Computed values

Ta(NtBu)(NEt2)3 adsorbed on Mo(110), with half a layer of O in threefold hollows (2×1), coverage 0.55 per nm², intact by rev-vdW-DF2 (remark: not checked against measurements) -> adsorption energy, defined as E(adsorbate/surface) − E(surface) − E(free adsorbate) -1.69 eV
SiMe3Cl adsorbed on bare α-Al2O3(0001), non-dissociative adsorption, θ = 0.73 nm⁻² by RPA@PBEsol//r2SCAN+rVV10 (remark: not checked against measurements; at best metastable, as a reacted form is lower in r2SCAN+rVV10) -> adsorption energy, defined as E(adsorbate/surface) − E(surface) − E(free adsorbate) -0.88 eV
Ir(hfac)(CO)2 adsorbed on Ir(211), hfac: hexafluoroacetylacetonate by r2SCAN+rVV10//rev-vdW-DF2 (remark: the same calculation in rev-vdW-DF2 missed its lab check; some starts fell apart, so it may be short-lived) -> energy of adsorption (negative = exothermic) -5.01 eV, reaction energy of formation from solid iridium and the gases CH₄, H₂O, HF and H₂ 10.51 eV
SiMe2(NMe2)2 adsorbed on α-cristobalite SiO2(101) with 4.9 single silanols per nm², non-dissociative adsorption, θ = 0.61 nm⁻² by HSE06-D3//r2SCAN+rVV10 (remark: the same calculation in r2SCAN+rVV10 missed its lab check) -> adsorption energy, defined as E(adsorbate/surface) − E(surface) − E(free adsorbate) -1.03 eV
SiMe3F adsorbed on Si(100)-(2×1), with one Cl on each dimer atom, non-dissociative adsorption, θ = 0.85 nm⁻² by HSE06-D3//r2SCAN+rVV10 (remark: not checked against measurements) -> adsorption energy, defined as E(adsorbate/surface) − E(surface) − E(free adsorbate) -0.31 eV
H₂O on bare beta-Si₃N₄(101̄0), non-dissociative adsorption, θ = 0.76 nm⁻² by rev-vdW-DF2//r2SCAN+rVV10 (remark: not checked against measurements) -> adsorption energy, defined as E(adsorbate/surface) − E(surface) − E(free adsorbate) -1.34 eV
MeNH2 adsorbed on hydroxylated monoclinic HfO2(-111), with 2.3 terminal OH and 2.3 bridging OH per nm², coverage 0.76 per nm², intact by RPA@PBEsol//r2SCAN+rVV10 (remark: not checked against measurements) -> adsorption energy, defined as E(adsorbate/surface) − E(surface) − E(free adsorbate) -1.49 eV
NH on the hydroxylated (001) facet of anatase-phase TiO₂ carrying 4.7 terminal OH groups per nm², non-dissociative adsorption, θ = 0.78 nm⁻² by RPBE-D3//r2SCAN+rVV10 (remark: not checked against measurements; the real surface's reconstruction is left out; at best metastable, as a reacted form is lower in r2SCAN+rVV10) -> adsorption energy, defined as E(adsorbate/surface) − E(surface) − E(free adsorbate) -1.65 eV